crystal & system & theory & remark & result \\
\hline
Cu(111) (clean surface) & reaction tBuCOOH → C5H9O2* + H* (by C-H scission; tBuCOOH = pivalic acid), A = 0.88 nm², P = 10 Pa & transition-state theory on rev-vdW-DF2//r2SCAN+rVV10 & this method missed its lab check on sticking probabilities; assumes that the H is carried off; with estimated vibrations & base-10 logarithm of the per-site net rate in s⁻¹ at 150 °C, assuming no competing reactions -11.4; base-10 logarithm of the per-site net rate in s⁻¹ at 250 °C, assuming no competing reactions -9.2; base-10 logarithm of the per-site net rate in s⁻¹ at 350 °C, assuming no competing reactions -7.7; base-10 logarithm of the per-site net rate in s⁻¹ at 450 °C, assuming no competing reactions -6.5 \\
non-crystalline Si3N4 with 4.3 surface NH2 and 4.3 surface NH per square nanometer & reaction N-H* + Ru(EtCp)(NC4H4) → N-Ru(NC4H4)* + EtCpH (Ru(EtCp)(NC4H4) = (ethylcyclopentadienyl)(pyrrolyl)ruthenium), A = 1.16 nm², P = 10 Pa & transition-state theory on HSE06-D3(BJ)//r2SCAN+rVV10 & r2SCAN+rVV10 missed its lab check on sticking probabilities; a structure isn't fully relaxed; its edge-sharing tetrahedra may be unusually reactive; one patch of a glass that a learned potential made; the product can fall back, so it assumes a further step that takes 1 s; the slab has a lower form; with estimated vibrations & base-10 logarithm of the per-site net rate in s⁻¹ at 150 °C, assuming no competing reactions -25.3; base-10 logarithm of the per-site net rate in s⁻¹ at 250 °C, assuming no competing reactions -23.3; base-10 logarithm of the per-site net rate in s⁻¹ at 350 °C, assuming no competing reactions -21.0; base-10 logarithm of the per-site net rate in s⁻¹ at 450 °C, assuming no competing reactions -17.8 \\
bare Ru(0001) & reaction Ru(EtCp)(NC4H4) → C11H12NRu* + H* (by C-H scission; Ru(EtCp)(NC4H4) = (ethylcyclopentadienyl)(pyrrolyl)ruthenium) at a full inhibitor layer of (dimethylamino)trimethylsilane (bound by SiMe3(NMe2) → SiC5H14N* + ½ H2; 1.9 per nm²), 1.57 nm² cell, gas at 10 Pa & transition-state theory on rev-vdW-DF2//r2SCAN+rVV10 & not checked against measurements; assumes that the H is carried off; from a constrained structure, not a true saddle; the inhibitors move aside, over an unknown barrier; the top may be a constrained point on the way into the layer; with estimated vibrations & base-10 logarithm of the per-site net rate in s⁻¹ at 150 °C, assuming no competing reactions -4.4; base-10 logarithm of the per-site net rate in s⁻¹ at 250 °C, assuming no competing reactions -3.9; base-10 logarithm of the per-site net rate in s⁻¹ at 350 °C, assuming no competing reactions -3.6 \\
amorphous HfO2 with 6.7 OH per nm² & reaction C3H7O* → C3H6 + O* + H* at a full inhibitor layer of isopropanol (bound by iPrOH + OH* → C3H7O* + H2O; 5.0 per nm²), 1.19 nm² cell & transition-state theory on rev-vdW-DF2//r2SCAN+rVV10 & r2SCAN+rVV10 missed its lab check on layers' densities and losses; a lower path may exist; one patch of a glass that a learned potential made; the loss may only thin the layer; with estimated vibrations & base-10 logarithm of the per-site net rate in s⁻¹ at 150 °C, assuming no competing reactions -7.0; base-10 logarithm of the per-site net rate in s⁻¹ at 250 °C, assuming no competing reactions -3.1; base-10 logarithm of the per-site net rate in s⁻¹ at 350 °C, assuming no competing reactions -0.5; base-10 logarithm of the per-site net rate in s⁻¹ at 450 °C, assuming no competing reactions 1.4 \\
bare TiN(100) & reaction Ru(EtCp)2 → C14H17Ru* + H* (by C-H scission, on the surface's metal atoms; Ru(EtCp)2 = bis(ethylcyclopentadienyl)ruthenium) at a full inhibitor layer of butylphosphonic acid (bound by BuPO3H2 → PC4H10O3* + ½ H2; 5.6 per nm²), 1.78 nm² cell, gas at 10 Pa & transition-state theory on r2SCAN+rVV10 & not checked against measurements; a surface atom is drawn up, over an unknown barrier; from a constrained structure, not a true saddle; its electronic state is in doubt; the final products' energy is unknown; with estimated vibrations & base-10 logarithm of the per-site net rate in s⁻¹ at 150 °C, assuming no competing reactions -111.7; base-10 logarithm of the per-site net rate in s⁻¹ at 250 °C, assuming no competing reactions -90.6; base-10 logarithm of the per-site net rate in s⁻¹ at 350 °C, assuming no competing reactions -76.1 \\
amorphous SiO2 with 4.1 OH/nm² & reaction O-H* + Ru(dmbd)(CO)3 → O-Ru(CO)3(dmbd·H)* (Ru(dmbd)(CO)3 = tricarbonyl(2,3-dimethylbutadiene)ruthenium) at a full inhibitor layer of bis(dimethylamino)dimethylsilane (bound by SiMe2(NMe2)2 + H* → SiC4H12N* + C2H7N; 2.1 per nm²), less one molecule per cell,, A = 1.45 nm², P = 10 Pa & transition-state theory on ωB97M-V//r2SCAN+rVV10 & not checked against measurements; one patch of a glass that a learned potential made; the reference layer relaxed to a lower form; the slab has a lower form; with estimated vibrations & base-10 logarithm of the per-site net rate in s⁻¹ at 150 °C, assuming no competing reactions -20.7; base-10 logarithm of the per-site net rate in s⁻¹ at 250 °C, assuming no competing reactions -17.4; base-10 logarithm of the per-site net rate in s⁻¹ at 350 °C, assuming no competing reactions -15.2 \\
amorphous MoO3, OH coverage 4.1 nm⁻² (native MoOx model) & reaction Hf(NMe2)4 → Hf(NMe2)3* + NMe2* (Hf(NMe2)4 = tetrakis(dimethylamido)hafnium) at a full inhibitor layer of butanethiol (bound by BuSH + OH* → C4H9S* + H2O; 4.1 per nm²), less one molecule per cell,, A = 1.46 nm², P = 10 Pa & transition-state theory on r2SCAN+rVV10 & not checked against measurements; from a constrained structure, not a true saddle; in the adsorbed product the ligand only bridges to the surface; one patch of a glass that a learned potential made; the product can fall back, so it assumes a further step that takes 1 s; with estimated vibrations & base-10 logarithm of the per-site net rate in s⁻¹ at 150 °C, assuming no competing reactions -5.6; base-10 logarithm of the per-site net rate in s⁻¹ at 250 °C, assuming no competing reactions -7.7; base-10 logarithm of the per-site net rate in s⁻¹ at 350 °C, assuming no competing reactions -9.0 \\
W(110) (clean surface) & reaction MoCl5 → MoCl4* + Cl* at a full inhibitor layer of diethyl disulfide (bound by Et2S2 → 2 C2H5S*; 2.7 per nm²), less one molecule per cell,, A = 1.48 nm², P = 10 Pa & transition-state theory on rev-vdW-DF2//r2SCAN+rVV10 & not checked against measurements; from a constrained structure, not a true saddle; the inhibitors move aside, over an unknown barrier; the product can fall back, so it assumes a further step that takes 1 s; with estimated vibrations & base-10 logarithm of the per-site net rate in s⁻¹ at 250 °C, assuming no competing reactions -4.1; base-10 logarithm of the per-site net rate in s⁻¹ at 400 °C, assuming no competing reactions -3.0; base-10 logarithm of the per-site net rate in s⁻¹ at 550 °C, assuming no competing reactions -2.3 \\
Si(100)-(2×1) with Cl-Si-Si-Cl surface dimers (one Cl per dimer atom) & reaction Cl* + PH3 → PH2* + HCl, A = 1.18 nm², P = 10 Pa & transition-state theory on ωB97M-V//r2SCAN+rVV10 & r2SCAN+rVV10 missed its lab check on sticking probabilities & base-10 logarithm of the per-site net rate in s⁻¹ at 150 °C, assuming no competing reactions -10.5; base-10 logarithm of the per-site net rate in s⁻¹ at 250 °C, assuming no competing reactions -8.3; base-10 logarithm of the per-site net rate in s⁻¹ at 350 °C, assuming no competing reactions -6.8; base-10 logarithm of the per-site net rate in s⁻¹ at 450 °C, assuming no competing reactions -5.7 \\
amorphous Ta2O5 with 4.7 OH/nm² & reaction O-[C4H12NSi]* + HfCl4 → O-HfCl3* + [C4H12NSi]Cl at a full inhibitor layer of bis(dimethylamino)dimethylsilane (bound by SiMe2(NMe2)2 + H* → SiC4H12N* + C2H7N; 3.1 per nm²), less one molecule per cell,, A = 1.27 nm², P = 10 Pa & transition-state theory on rev-vdW-DF2//r2SCAN+rVV10 & not checked against measurements; one patch of a glass that a learned potential made; other bonds change too; the slab has a lower form; with estimated vibrations & base-10 logarithm of the per-site net rate in s⁻¹ at 150 °C, assuming no competing reactions -12.8; base-10 logarithm of the per-site net rate in s⁻¹ at 250 °C, assuming no competing reactions -10.5; base-10 logarithm of the per-site net rate in s⁻¹ at 350 °C, assuming no competing reactions -8.9 \\
amorphous Al2O3 with 7.2 OH/nm² & reaction O-H* + MoO2Cl2 → O-MoO2Cl* + HCl at a full inhibitor layer of methanethiol (bound by MeSH + OH* → CH3S* + H2O; 4.5 per nm²), A = 1.11 nm², P = 10 Pa & transition-state theory on r2SCAN+rVV10 & not checked against measurements; one patch of a glass that a learned potential made; the slab has a lower form; with estimated vibrations & base-10 logarithm of the per-site net rate in s⁻¹ at 250 °C, assuming no competing reactions -3.8; base-10 logarithm of the per-site net rate in s⁻¹ at 400 °C, assuming no competing reactions -3.0; base-10 logarithm of the per-site net rate in s⁻¹ at 550 °C, assuming no competing reactions -2.5 \\
Mo(110) (clean surface) & reaction MoO2Cl2 → MoOCl2* + O* at a full inhibitor layer of methanethiol (bound by MeSH → CH3S* + ½ H2; 7.8 per nm²), less one molecule per cell,, A = 1.54 nm², P = 10 Pa & transition-state theory on optB88-vdW//r2SCAN+rVV10 & not checked against measurements; a higher saddle may lie on the way; the inhibitors move aside, over an unknown barrier; the product can fall back, so it assumes a further step that takes 1 s; with estimated vibrations & base-10 logarithm of the per-site net rate in s⁻¹ at 250 °C, assuming no competing reactions 1.7; base-10 logarithm of the per-site net rate in s⁻¹ at 400 °C, assuming no competing reactions 1.3; base-10 logarithm of the per-site net rate in s⁻¹ at 550 °C, assuming no competing reactions -0.2 \\
amorphous TiO2 with 4.1 OH/nm² & reaction O-H* + Hf(NMe2)4 → O-Hf(NMe2)3* + HNMe2 (Hf(NMe2)4 = tetrakis(dimethylamido)hafnium) at a full inhibitor layer of acetylacetone (enol) (bound by Hacac + OH* → C5H7O2* + H2O; 2.0 per nm²), A = 1.46 nm², P = 10 Pa & transition-state theory on HSE06-D3(BJ)//r2SCAN+rVV10 & not checked against measurements; one patch of a glass that a learned potential made; with estimated vibrations & base-10 logarithm of the per-site net rate in s⁻¹ at 150 °C, assuming no competing reactions -2.3; base-10 logarithm of the per-site net rate in s⁻¹ at 250 °C, assuming no competing reactions -3.2; base-10 logarithm of the per-site net rate in s⁻¹ at 350 °C, assuming no competing reactions -3.8 \\
amorphous WO3 with 4.1 OH per nm² (a model of tungsten's native oxide) & reaction MoCl5 → MoCl4* + Cl* at a full inhibitor layer of butylphosphonic acid (bound by BuPO3H2 + OH* → PC4H10O3* + H2O; 1.4 per nm²), less one molecule per cell,, 1.46 nm² cell, gas at 10 Pa & transition-state theory on rev-vdW-DF2//r2SCAN+rVV10 & not checked against measurements; an unconfirmed saddle; one patch of a glass that a learned potential made; the product can fall back, so it assumes a further step that takes 1 s; with estimated vibrations & base-10 logarithm of the per-site net rate in s⁻¹ at 250 °C, assuming no competing reactions -6.3; base-10 logarithm of the per-site net rate in s⁻¹ at 400 °C, assuming no competing reactions -7.9; base-10 logarithm of the per-site net rate in s⁻¹ at 550 °C, assuming no competing reactions -8.9 \\
Co(0001) (clean surface) & reaction [C6H5N]H* + Hf(NMe2)4 → [C6H5N]Hf(NMe2)3* + HNMe2 (Hf(NMe2)4 = tetrakis(dimethylamido)hafnium) at a full inhibitor layer of aniline (bound by aniline → C6H6N* + ½ H2; 2.0 per nm²), less one molecule per cell,, A = 1.47 nm², P = 10 Pa & transition-state theory on rev-vdW-DF2//r2SCAN+rVV10 & not checked against measurements; with estimated vibrations & base-10 logarithm of the per-site net rate in s⁻¹ at 150 °C, assuming no competing reactions -1.2; base-10 logarithm of the per-site net rate in s⁻¹ at 250 °C, assuming no competing reactions -2.0; base-10 logarithm of the per-site net rate in s⁻¹ at 350 °C, assuming no competing reactions -2.5 \\
hydroxylated monoclinic ZrO2(-111), with 4.5 bridging OH per nm² & reaction RuCpEt(CO)2 → Ru(C5H5)Et(CO)* + CO (RuCpEt(CO)2 = dicarbonyl(cyclopentadienyl)(ethyl)ruthenium), 1.33 nm² cell, gas at 10 Pa & transition-state theory on optB88-vdW//r2SCAN+rVV10 & r2SCAN+rVV10 missed its lab check on sticking probabilities; with estimated vibrations & base-10 logarithm of the per-site net rate in s⁻¹ at 150 °C, assuming no competing reactions -12.3; base-10 logarithm of the per-site net rate in s⁻¹ at 250 °C, assuming no competing reactions -10.2; base-10 logarithm of the per-site net rate in s⁻¹ at 350 °C, assuming no competing reactions -8.7; base-10 logarithm of the per-site net rate in s⁻¹ at 450 °C, assuming no competing reactions -7.7 \\